First-principles data

Crystal, Case, Theory, Remark, Largest harmonic wavenumber of the guest species with the host immobilized [cm^-1], 2nd highest harmonic frequency from the guest-only partial Hessian [cm^-1], 3rd largest harmonic wavenumber of the guest species with the host immobilized [cm^-1], Rigid-host harmonic frequency ω of guest mode 4 (in descending order of frequency) [cm^-1], Rigid-host harmonic frequency ω of guest mode 5 (in descending order of frequency) [cm^-1]
low-density amorphous SiO2, "one N2 molecule, at one cell's bottleneck, in a ring of 8 Si and 8 O atoms, centred 2.76 Å from the nearest atom of the undisturbed glass, closest contact N to O 2.84 Å, at the transition state", r2SCAN+rVV10, "the glass is a bond-switching model; one of the path's saddles is unconfirmed, so the barrier may be too low; the top is approximate, as no saddle converged", 2500, 160, 140, 110, 70